## KPHSe$_{3}$ in C2/m
r2SCAN+rVV10 results
K 3p orbital occupancy per atom: 6.0
normalized first moment of the occupied K 3p projected density of states about the VBM: -13.52 eV
P 3p orbital occupancy per atom: 3.0
H 1s orbital occupancy per atom: 0.7
normalized first moment of the occupied H 1s projected density of states about the VBM: -5.64 eV
Se 4p orbital occupancy per atom: 4.5

## CaNiSb in Pnma
r2SCAN results
Ni 3d orbital occupancy per atom: 9.0
occupied Ni 3d band centre relative to E$_{F}$: -1.49 eV
Sb 5s orbital occupancy per atom: 1.7
occupied Sb 5s band centre relative to E$_{F}$: -9.82 eV
Sb 5p orbital occupancy per atom: 4.3
occupied Sb 5p band centre relative to E$_{F}$: -3.13 eV

## tetragonal KDP
r2SCAN results
K 3p orbital occupancy per atom: 6.0
normalized first moment of the occupied K 3p projected density of states about the VBM: -10.52 eV
H 1s orbital occupancy per atom: 0.4
normalized first moment of the occupied H 1s projected density of states about the VBM: -7.02 eV
P 3p orbital occupancy per atom: 1.1
normalized first moment of the occupied P 3p projected density of states about the VBM: -4.68 eV

## Zr$_{5}$Ir$_{2}$ in C2/c
r2SCAN results
Zr 4d orbital occupancy per atom: 3.0
occupied Zr 4d band centre relative to E$_{F}$: -2.12 eV
Ir 5d orbital occupancy per atom: 7.9
occupied Ir 5d band centre relative to E$_{F}$: -3.55 eV

## Rb$_{2}$KTlCl$_{4}$ in P2/m
r2SCAN+rVV10 results
Rb 4p orbital occupancy per atom: 6.0
normalized first moment of the occupied Rb 4p projected density of states about the VBM: -9.14 eV
K 3p orbital occupancy per atom: 6.0
normalized first moment of the occupied K 3p projected density of states about the VBM: -11.81 eV
Tl 6s orbital occupancy per atom: 1.9
normalized first moment of the occupied Tl 6s projected density of states about the VBM: -2.90 eV

## calcium sulfite (CaSO$_{3}$) in P2$_{1}$/m
r2SCAN results
S 3p orbital occupancy per atom: 2.1
normalized first moment of the occupied S 3p projected density of states about the VBM: -5.49 eV
O 2p orbital occupancy per atom: 5.0
normalized first moment of the occupied O 2p projected density of states about the VBM: -3.60 eV

## YNi$_{4}$Ga in Cmmm
r2SCAN results
Ga 4p orbital occupancy per atom: 2.6
occupied Ga 4p band centre relative to E$_{F}$: -3.67 eV

## CaYNi$_{4}$P$_{4}$ in P4/mmm
r2SCAN results
Y 4d orbital occupancy per atom: 2.3
Ni 3d orbital occupancy per atom: 8.9
occupied Ni 3d band centre relative to E$_{F}$: -2.41 eV
P 3p orbital occupancy per atom: 3.9
occupied P 3p band centre relative to E$_{F}$: -5.06 eV

## Hf$_{5}$RhSb$_{2}$ in I4/mcm
r2SCAN results
Sb 5p orbital occupancy per atom: 3.6
occupied Sb 5p band centre relative to E$_{F}$: -4.02 eV

## Ba2In3Sn2 in C2/m
r2SCAN results
Sn 5s orbital occupancy per atom: 1.5
occupied Sn 5s band centre relative to E$_{F}$: -7.01 eV
Sn 5p orbital occupancy per atom: 3.0
occupied Sn 5p band centre relative to E$_{F}$: -2.22 eV

## BaCaN in R3m
r2SCAN+rVV10 results
Ba 5p orbital occupancy per atom: 5.9
occupied Ba 5p band centre relative to E$_{F}$: -13.81 eV
N 2p orbital occupancy per atom: 4.8
occupied N 2p band centre relative to E$_{F}$: -2.21 eV

## La$_{4}$RhPt in P2$_{1}$/m
r2SCAN results
Pt 5d orbital occupancy per atom: 8.8
occupied Pt 5d band centre relative to E$_{F}$: -3.62 eV

## CsGaSn$_{2}$F$_{8}$ in P-1
r2SCAN results
Cs 5p orbital occupancy per atom: 5.9
normalized first moment of the occupied Cs 5p projected density of states about the VBM: -6.63 eV
Ga 4s orbital occupancy per atom: 0.4
normalized first moment of the occupied Ga 4s projected density of states about the VBM: -7.63 eV
Ga 4p orbital occupancy per atom: 0.6
normalized first moment of the occupied Ga 4p projected density of states about the VBM: -5.44 eV

## Ba2MgSbAs in Cmc21
r2SCAN+rVV10 results
Ba 5p orbital occupancy per atom: 6.0
normalized first moment of the occupied Ba 5p projected density of states about the VBM: -13.23 eV
Sb 5s orbital occupancy per atom: 1.8
normalized first moment of the occupied Sb 5s projected density of states about the VBM: -8.13 eV
Sb 5p orbital occupancy per atom: 4.9
normalized first moment of the occupied Sb 5p projected density of states about the VBM: -1.21 eV

## VCoGa in P6$_{3}$/mmc
r2SCAN results
V 3d orbital occupancy per atom: 3.9
occupied V 3d band centre relative to E$_{F}$: -2.05 eV
Co 3d orbital occupancy per atom: 7.9
occupied Co 3d band centre relative to E$_{F}$: -2.01 eV
Ga 4s orbital occupancy per atom: 1.2
occupied Ga 4s band centre relative to E$_{F}$: -7.69 eV

## BiMo2S2 in P21/m
r2SCAN results
S 3p orbital occupancy per atom: 4.3
occupied S 3p band centre relative to E$_{F}$: -4.75 eV